According to one-shot HSE06 on r²SCAN+rVV10 orbitals and geometries, a free-standing (110) film of 8 cation layers cut from monoclinic (P21/c) ZrO2 (with 1 × (O replaced by 2 Cl) on each face per 39 Å² cell) (remark: not checked against measurements) has an E_surf (mean of both faces, relative to the crystal and free HCl and H2O at 0 K) of 0.51 J m-2, an E_form referenced to monoclinic P21/c bulk and free molecular HCl and H2O at 0 K of 153.9 meV per cation, a ΔE per O → 2 Cl exchange vs. the bare slab (HCl in, H2O out, negative if favorable) of -2.070 eV and a change in ionization potential relative to the bare film (from the bulk VBM, averaged over both surfaces) of 2.72 eV.

According to PBEsol on r²SCAN+rVV10 geometries, a free-standing (100) film of 5 cation layers cut from cubic (Fm-3m) HfO2 (bare, held to its symmetry) (remark: not checked against measurements; keeps its phase only while its symmetry is held) has an E_surf (mean of both faces) of 1.84 J m-2, an energy measured from that of the bulk P21/c monoclinic structure of 785.8 meV per cation and an absolute vacuum-level difference between the two surfaces of 0.00 eV.